Simulation summary

* O vacancy in the interfacial region between Al2O3 and the In-terminated InP(001) substrate, 0.1 Å into the amorphous Al2O3 from interface 1, the upper cation-terminated (001) face of InP against Al2O3, at a site bonded to 1 Al + 2 In: hybrid DFT (HSE06) (remark: one site in one model; includes a wider rearrangement of the stack; not converged with the cell's size; a lower structure may be missing; this method missed its lab check) transition level above valence band of InP (+2/0) 0.40 eV, transition level below conduction band of InP (+2/0) 0.93 eV, transition level above valence band of amorphous Al2O3 (+2/0) 2.10 eV, transition level below conduction band of amorphous Al2O3 (+2/0) 3.33 eV